Calculated properties

Q: What does r²SCAN shifted to the HSE06 gap give for monoclinic Na2BeGeO4 (P21/c, #14)?
A: The principal refractive index at 589 nm (axis inclined 26° to c) is 1.63, the n (E ∥ b, λ = 589 nm) is 1.64 and the refractive index at 589 nm for light polarized at 26° to a is 1.65.

Task: estimate the r²SCAN+rVV10 shifted to the HSE06 gap result for triclinic KHS4 (P-1, #2).
Answer: 589 nm refractive index along an indicatrix axis inclined at 21° to b 1.83, principal refractive index at 589 nm (axis inclined 39° to c) 1.96 and refractive index at 589 nm for light polarized at 50° to a 2.50